Computed values

Q: What does r2SCAN+rVV10 give for an antiparallel bilayer of CdI2-type PbBr2 in AbC CbA stacking (sites lettered from the bottom, anions in capitals) (remark: not checked against measurements)?
A: The E − E(AbC AcB) is 78.11 meV per unit cell and the d_int (distance between the layers' facing atomic planes) is 3.855 Å.